DFT results

Formula  Space group  System  Functional  Remark  Result  measured
α-V$_2$O$_5$  Pmmn  (100)-plane biaxial strain: +1.5%  SevenNet-0 (machine-learned potential)  doubtful: it relaxed to a cell whose proportions differ from the given one's by over 8%  strain energy 1.237 meV per atom; average in-plane stress (σ$_{xx}$ + σ$_{yy}$)/2 (tensile > 0) 0.900 GPa  -
GeSb2Se4  I-4m2  -  DFT-LDA  -  mean atomic volume 25.0 Å³/atom  -
Fe$_3$Si  Pm$\bar{3}$n  -  DFT (PBEsol)  -  net spin moment 1.58 μB per atom  Fe3Si (D0_3, Fm-3m): saturation moment per atom 1.27 μB (6.5 K, bulk, prepared at 800 C)
Ti$_3$W$_3$Ru$_7$  R3m  (0001)-plane biaxial strain: +1.2%  DFT (PBEsol)  -  mean atomic volume 15.0 Å³/atom  -
MnNbP2  P-3m1  on the lattice of MnVP2  DFT (PBE)  -  D(E) averaged from about 0.2 eV below to about 0.2 eV above E$_F$ 0.540 states/eV per atom; average v$_F$ 3.391 10⁵ m/s; spin polarization near the Fermi level 1.33 %; maximum local spin moment 1.320 Bohr magnetons  -
Fe$_3$Pd  Pm$\bar{3}$m  -  DFT-LDA  not the ground state; doubtful  mean atomic volume 11.2 Å³/atom  -
AlNbO4  Imm2  +3% biaxial strain in the (001) plane, other dimensions held  GLLB-SC  doubtful  CBM effective mass 1.99 mₑ  -
YOI  P4/nmm  in the LaOI lattice  HSE06@PBE  -  theoretical E$_{gap}$ 4.43 eV  -